Calculated properties

Within HSE06 hybrid DFT, the Y₃NiIn₂Ga₃(101̄0) surface in P6̄2m (12.3 Å film) (remark: doubtful: it includes the strain energy of another functional's geometry) is found to have a surface energy of 1.00 J/m².
the Hf₆AuAs₂(101̄0) surface in P6̄2m (12.8 Å film) was studied in HSE06 hybrid DFT (remark: doubtful: it includes the strain energy of another functional's geometry), where its surface energy equals 1.75 J/m².
Within DSH, V_Ba (q = 0) in Ba₂Lu₂O₅ in Ima2 (36-atom cell) is found to have a calculated largest gap near EF of 2.900 eV, a calculated HOMO-LUMO energy gap ΔEHL of 0.690 eV and a max. atomic spin moment ms of 0.621 μB.
Ga substituting for Si in Sc3Zn4Si2 in P31m (1 in 6) was studied in rev-vdW-DF2, where its DOS near EF (about ±0.4 eV) equals 0.343 states/eV per atom.
Within GGA-PBEsol, Cr substituting for Ca in CaGe2O5 in P-1 (1 in 4) is found to have a cell spin magnetic moment of 3.932 μB and a max. atomic spin moment ms of 3.150 μB.
Ni₆Ag₂CoCu₃Sn₄ in Cm was studied in HSE06 hybrid DFT (remark: doubtful: it includes the strain energy of another functional's geometry), where its ΔHf equals -0.03 eV/atom.
Within PET-OMat-S (machine-learned potential), the EuF₃(010) surface in Pnma (10.5 Å film) is found to have a surface energy of 0.33 J/m².
P_Ge (site 7 of 7) in ordered Ge₃.₅Si₂.₅C in R3m (14.3% P) was studied in r2SCAN meta-GGA, where its DOS near EF (about ±0.4 eV) equals 0.121 states/eV per atom.
Rh_Mg in B3 MgSe (6.25% Rh) was studied in r2SCAN meta-GGA, where its cell spin magnetic moment equals 3 μB and its max. atomic spin moment ms equals 1.842 μB.
the Ga-III(110) surface (18.0 Å film) was studied in GGA-PBEsol, where its calculated energy gap equals 0.00 eV. As measured, bulk Ga (phase not stated) has a band gap of 0 eV (a metal, no gap).
Within rVV10, Ta_Zr (q = 0) in ZrTaS₂Te₂ in P3m1 (24-atom cell, from the pure elements) is found to have a ΔEf of 1.70 eV.
Ba₆AlIn₃O₁₂ in Amm2 was studied in r2SCAN meta-GGA, where its mean separation ⟨d⟩ between aluminum and its 5 closest neighbors equals 1.932 Å.
Within HISS, In substituting for Zn (site 1 of 2) in AgZn2Ga in R3m (5.56% In) is found to have a DOS near EF (about ±0.4 eV) of 0.237 states/eV per atom.
the KAgF₃(100) surface in Pnma (12.3 Å film) was studied in HISS, where its calculated energy gap equals 0.00 eV.
Within GGA-PBEsol, Ti₃Ir₂CuGaAl₂ in Amm2 is found to have a frequency of the lowest Γ-point optical mode (negative values denote imaginary frequencies) of 91.79 cm⁻¹.
Within r2SCAN meta-GGA, In8N3As5 in I-4m2 is found to have a DOS near EF (about ±0.4 eV) of 0.192 states/eV per atom.
Within r2SCAN meta-GGA, FePt₆Cu in P4/mmm is found to have a cell length a of 3.886 Å and a unit-cell edge length c of 7.702 Å.
A 2D sheet of MnTe₂S₆ in C2/m (2 layers) was studied in r2SCAN meta-GGA, where its max. atomic spin moment ms equals 3.046 μB.
VMo in Pm3̄m was studied in r2SCAN meta-GGA, where its DOS near EF (about ±0.2 eV) equals 0.678 states/eV per atom and its mean magnitude of the group velocity on the Fermi surface equals 6.679 10⁵ m/s.
the CoGa₂Al₆(101̄0) surface in P6̄2m (17.8 Å film) was studied in GGA-PBEsol, where its surface energy equals 1.06 J/m².
Within HSE06 hybrid DFT, IrRh₂Al₄ in Cmmm is found to have a calculated energy gap of 0.00 eV.
the Mg₅Bi(101̄0) surface in R32 (4.8 Å film) was studied in r2SCAN+D3(BJ)-ATM, where its WF equals 3.58 eV.
Within BEEF-vdW, the Ba₅AgZn₄(101) surface in P4/mmm (11.8 Å film) is found to have a WF of 2.93 eV.
Cd_Zn in BeZnSi₂P₄ in I4̄ (1 in 5) was studied in TPSSh, where its calculated largest gap near EF equals 1.914 eV and its calculated HOMO-LUMO energy gap ΔEHL equals 1.914 eV.